Q: What does transition-state theory on HSE06-D3(BJ)//r2SCAN+rVV10 give for bis(acetylacetonato)dicarbonylruthenium adsorbed on β-Si3N4(0001) with 6.0 OH and 6.0 NH per nm² (1.50 nm² cell, gas at 10 Pa) (remark: not checked against measurements; the slab has a lower form)?
A: The log10 of the equilibrium fractional coverage by the intact molecule at 250 °C, ignoring reactions is -7.4.

Task: estimate the transition-state theory on r2SCAN+rVV10 result for MoO2Cl2 adsorbed on a full inhibitor layer of butyltrihydroxysilane (bound by Si(nBu)(OH)3 + H* → SiC4H11O2* + H2O; 2.8 per nm²) on amorphous SiO2 with 4.1×10¹⁴ OH/cm² (1.45 nm² supercell, gas pressure 10 Pa) (remark: not checked against measurements; one patch of a glass that a learned potential made; the slab has a lower form; with estimated vibrations).
Answer: log10 of the equilibrium fractional coverage by the intact molecule at 400 °C, ignoring reactions -6.1

Task: estimate the transition-state theory on rev-vdW-DF2//r2SCAN+rVV10 result for octylphosphonic acid adsorbed on bare (110) face of tungsten (1.48 nm² supercell, gas pressure 10 Pa) (remark: this method missed its lab check on desorption; crowded by its periodic images).
Answer: log10 of the equilibrium fractional coverage by the intact molecule at 250 °C, ignoring reactions 0.0

Task: estimate the transition-state theory on r2SCAN+rVV10 result for bis(ethylcyclopentadienyl)ruthenium adsorbed on a full inhibitor layer of butanethiol (bound by BuSH → C4H9S* + ½ H2; 5.7 per nm²) on bare (0001) face of ruthenium (1.57 nm² supercell, gas pressure 10 Pa) (remark: not checked against measurements; with estimated vibrations).
Answer: log10 of the equilibrium fractional coverage by the intact molecule at 250 °C, ignoring reactions -9.7